DFT results

With harmonic transition-state theory on RPBE//rev-vdW-DF2, we obtain for the surface reaction SiH4(ads) + F(ads) → SiH3(ads) + HF(ads) on Ru(0001) bearing 11.8 preadsorbed F per nm² (surface cell area 1.02 nm²) (remark: an adsorbed state may be short-lived; the barrier may be too high, as the path starts above the reactants' lowest state; only an estimate, as no saddle converged) a log10 of the backward rate constant in site⁻¹ s⁻¹ at 300 °C and unit coverages of -11.6. With r2SCAN+rVV10, we obtain for the reaction N-H* + BCl3 → N-BCl2* + HCl (first ligand exchange) on TiN(111) surface with every next-layer N site occupied by NH (0.93 nm² surface cell) (remark: this method missed its lab check on barriers) an activation energy with respect to the adsorbed reactant of 0.80 eV, a saddle-point energy relative to the separated reactants of -0.10 eV, a reverse activation energy from the adsorbed products of 1.04 eV and a ΔE‡_overall, largest rise from any state to a subsequent one, desorption step included of 0.80 eV. With PBEsol on HSE06 geometries, we obtain for a nickel-on-hafnium substitution (Ni_Hf) in zircon-type HfSiO4 (charge 0, spin 1, about C1 symmetry, nucleus: O with 1 Si at 1.61 Å, 1 Ni at 2.05 Å and 1 Hf at 2.21 Å, 2.05 Å from the atom with the most spin) a ¹⁷O isotropic hyperfine coupling constant of -28.2 MHz, an electron–nuclear dipolar coupling constant T for ¹⁷O (A∥ = A_iso + 2T) of -4.98 MHz, a CQ(¹⁷O) of 3.32 MHz and a net unpaired spin inside the atomic Voronoi polyhedron of 0.053 electrons. With B2GP-PLYP-D3(BJ)//ωB97X-D3(BJ), we obtain for the gas-phase ion-pair formation e⁻ + SeMe(NHtBu) → Se(NHtBu)⁺ + CH3⁻ + e⁻ (remark: not checked against measurements) a thermochemical reaction threshold ΔE(0 K) of 9.88 eV. Calculations on Si–Si bond scission by aqueous OH⁻ in SiF3-Si(SiH3)2GeH3 (SiGe cluster model) (3 additional explicit H₂O, etchant at 1 mol L⁻¹, alternative pathway (associative) rather than the lowest found) with r2SCAN-D4/SMD//B3LYP-D4 (remark: this method missed its lab check; rough, as a constrained structure stands in for a saddle) yield a Gibbs energy of activation at 25 °C taken as the largest increase from the reactants or any preceding minimum of 38.9 kJ/mol. With DFT-HSE06, we obtain for defect complex of C_O and H near the interface of amorphous HfO2 on amorphous InGa3Zn2O8 (in the amorphous HfO2, 0.1 Å away from interface 1) (remark: one site in one model; its depth differs with its charge) a total spin magnetization in charge state +1 of 0.00 μ_B. With DFT-r2SCAN, we obtain for interfacial Nb in the Cu(111)/bcc-Ta(110) coincidence-lattice supercell (most stable site, one solute atom per 0.78 nm², matched at 14:10 surface cells, rotated by 10.2°, Ta strained by 3.1% and -2.7%) (remark: an idealized interface, with no sites tried inside the Ta) a closest Nb-Cu separation at the solute atom of 2.58 angstrom, a closest Nb-Ta separation at the solute atom of 2.63 angstrom, a Nb solute charge from Bader analysis of 0.79 e, an on-site moment of the Nb solute by Hirshfeld population analysis of 0.00 μ_B and a V_Vor(Nb solute) of 14.1 Å³. Calculations on the band of the O-H stretch of hydrogen-bonded OH bonded to two Al and Ru (one mode per cell) at the reacting site after the step Ru(chd)(CO)3 → Ru(chd)(CO)2* + CO (chd = 1,3-cyclohexadiene) on (0001)-oriented α-Al2O3 with a hydroxylated surface (15.3 bridging OH sites/nm²) (cell area 1.4 nm²) with DFT-PBEsol (remark: such values missed their lab check in r2SCAN+rVV10; the product may have lower forms) yield a ν̃_harm of 3275 cm^-1. Calculations on the 13 non-hydroxyl O atoms (those within 4 Å of the defect) at interstitial H (charge -1; as a hydroxyl; nearest metals Zn at 2.4 Å, Zn at 2.4 Å, Zn at 2.5 Å, Zn at 2.6 Å and Ga at 2.7 Å) in a-GaZnO (Ga:Zn = 1:1) with DFT-r2SCAN (remark: not checked against measurements; a learned potential made the glass; metals trap two of the electrons; includes a lasting rearrangement of the glass; without the cell's charged background, about 0.2 eV higher per unit of positive charge) yield an average defect-induced change in the initial-state O 1s binding energy of the same atoms of -0.11 eV. With HISS, we obtain for the vacancy-carbon pair (V_O–C_Si) in alpha-quartz SiO2 (P3221) (net magnetization 1 μB (q = +1), 0 μB (q = 0), metastable geometry for q = 0) (remark: one charge is never the lowest (negative U); one vibration describes it poorly; such values missed their lab check) a dimensionless Huang–Rhys coupling constant S for the defect relaxing in charge state +1 from its charge 0 geometry of 160, an accepting-mode phonon energy ħΩ for charge state +1, along the +1/0 configuration coordinate of 21 meV, a dimensionless Huang–Rhys coupling constant S for the defect relaxing in charge state 0 from its charge +1 geometry of 82, an accepting-mode phonon energy ħΩ for charge state 0, along the +1/0 configuration coordinate of 36 meV and a PL band width W(0 K) for electron capture by the +1 state of 0.50 eV. With PBEsol ΔSCF on r2SCAN+rVV10 geometries, we obtain for a C atom (bonded to 2 H, O and C; C-O 1.45 Å, C-C 1.51 Å; one of 2 alike) of intact adsorbed Si(OEt)4 on bare β-Si3N4(0001) (coverage 0.67 per nm²) (remark: not checked against measurements; the surface is metastable, as it has a lower form; partly dissociated, with a bond stretched by over 18%) a ΔBE C 1s vs. C bonded to 2 H, O and C in Si(OEt)4(g) of 0.05 eV. Calculations on the nitrogen-fluorine pair (N_O–F_O) in ferroelectric orthorhombic HfO2 (charge +1, spin 1/2, on the O site with 3 Hf at a mean 2.10 Å and the O site with 3 Hf at a mean 2.10 Å, about C1 symmetry, nucleus: O with 4 Hf at 2.12 to 2.24 Å, 2.79 Å from the atom with the most spin) with r2SCAN on HSE06 geometries (remark: the electron may be partly the host's own; in a test radical the isotropic part was over 25% off the all-electron value) yield a ¹⁷O isotropic hyperfine coupling constant of -10.8 MHz and an electron–nuclear dipolar coupling constant T for ¹⁷O (A∥ = A_iso + 2T) of -4.38 MHz.